Computed values

With transition-state theory on ωB97M-V//r²SCAN+rVV10, we obtain for the reaction Mo(CO)6 → Mo(CO)5* + CO at a full inhibitor layer of trimethoxy(phenyl)silane (bound by SiPh(OMe)3 + H* → SiC8H11O2* + CH4O; 2.1 per nm²), less one molecule per cell, on a-SiO₂ (4.1 OH/nm²) (1.45 nm² slab cell, gas phase at 10 Pa) (remark: not checked against measurements; one patch of a glass that a learned potential made; the reference layer relaxed to a lower form; the slab has a lower form; with estimated vibrations) a log10 of the site-normalised net rate (s⁻¹) at 150 °C, parallel reactions not considered of -6.9, a log10 of the site-normalised net rate (s⁻¹) at 250 °C, parallel reactions not considered of -5.6 and a log10 of the site-normalised net rate (s⁻¹) at 350 °C, parallel reactions not considered of -4.8.

With transition-state theory on rev-vdW-DF2//r²SCAN+rVV10, we obtain for the reaction [C4H11N]* + MoCl5 → [C4H11N]·MoCl5 at a full inhibitor layer of butylamine (bound by BuNH2 → C4H11N*; 1.7 per nm²), less one molecule per cell, on amorphous Si3N4 with 4.3 NH2 and 4.3 NH per nm² (1.16 nm² cell, gas at 10 Pa) (remark: not checked against measurements; its edge-sharing tetrahedra may be unusually reactive; one patch of a glass that a learned potential made; the slab has a lower form; with estimated vibrations) a log10 of the site-normalised net rate (s⁻¹) at 250 °C, parallel reactions not considered of -7.4, a log10 of the site-normalised net rate (s⁻¹) at 400 °C, parallel reactions not considered of -5.1 and a log10 of the site-normalised net rate (s⁻¹) at 550 °C, parallel reactions not considered of -4.5.

Calculations on the reaction C4H11OSi* + H* → C4H12OSi at a full inhibitor layer of butylsilane (bound by SiH3(nBu) + H* → SiC4H11* + H2; 2.7 per nm²) on amorphous Al2O3 with 7.2 OH per nm² (1.11 nm² cell) with transition-state theory on HSE06-D3(BJ)//r²SCAN+rVV10 (remark: r2SCAN+rVV10 missed its lab check on layers' densities and losses; one patch of a glass that a learned potential made; the loss may only thin the layer; the reference surface relaxed to a lower form; the slab has a lower form) yield a log10 of the site-normalised net rate (s⁻¹) at 150 °C, parallel reactions not considered of -1.8, a log10 of the site-normalised net rate (s⁻¹) at 250 °C, parallel reactions not considered of 2.3, a log10 of the site-normalised net rate (s⁻¹) at 350 °C, parallel reactions not considered of 5.0 and a log10 of the site-normalised net rate (s⁻¹) at 450 °C, parallel reactions not considered of 6.9.

Calculations on the reaction HfCp(OMe)3 → Hf(C5H5)(OMe)2* + OMe* (HfCp(OMe)3 = (cyclopentadienyl)trimethoxohafnium) at a full inhibitor layer of (dimethylamino)trimethylsilane (bound by SiMe3(NMe2) → SiC5H14N* + ½ H2; 1.9 per nm²) on clean Ru(0001) (1.57 nm² slab cell, gas phase at 10 Pa) with transition-state theory on r²SCAN+rVV10 (remark: not checked against measurements; from a constrained structure, not a true saddle; the inhibitors move aside, over an unknown barrier; the product can fall back, so it assumes a further step that takes 1 s; with estimated vibrations) yield a log10 of the site-normalised net rate (s⁻¹) at 150 °C, parallel reactions not considered of -11.0, a log10 of the site-normalised net rate (s⁻¹) at 250 °C, parallel reactions not considered of -12.6 and a log10 of the site-normalised net rate (s⁻¹) at 350 °C, parallel reactions not considered of -13.7.

Calculations on the reaction MoO2(acac)2 → C10H13MoO6* + H* (by C-H scission; MoO2(acac)2 = bis(acetylacetonato)dioxomolybdenum) at a full inhibitor layer of aniline (bound by aniline → C6H6N* + ½ H2; 2.0 per nm²), less one molecule per cell, on bare W(110) (1.48 nm² cell, gas at 10 Pa) with transition-state theory on r²SCAN+rVV10 (remark: not checked against measurements; with estimated vibrations) yield a log10 of the site-normalised net rate (s⁻¹) at 150 °C, parallel reactions not considered of 4.2, a log10 of the site-normalised net rate (s⁻¹) at 250 °C, parallel reactions not considered of 4.1 and a log10 of the site-normalised net rate (s⁻¹) at 350 °C, parallel reactions not considered of 4.1.

Calculations on the reaction [CH3O3S]* + HfCp(NMe2)3 → NMe2* + [CH3O3S]Hf(C5H5)(NMe2)2* (HfCp(NMe2)3 = (cyclopentadienyl)tris(dimethylamido)hafnium) at a full inhibitor layer of methanesulfonic acid (bound by MeSO3H + OH* → CH3SO3* + H2O; 4.2 per nm²), less one molecule per cell, on a-HfO₂ (6.7 OH/nm²) (1.19 nm² slab cell, gas phase at 10 Pa) with transition-state theory on r²SCAN+rVV10 (remark: not checked against measurements; from a constrained structure, not a true saddle; one patch of a glass that a learned potential made; the product can fall back, so it assumes a further step that takes 1 s; the reference layer relaxed to a lower form; with estimated vibrations) yield a log10 of the site-normalised net rate (s⁻¹) at 150 °C, parallel reactions not considered of -18.2, a log10 of the site-normalised net rate (s⁻¹) at 250 °C, parallel reactions not considered of -16.3 and a log10 of the site-normalised net rate (s⁻¹) at 350 °C, parallel reactions not considered of -16.6.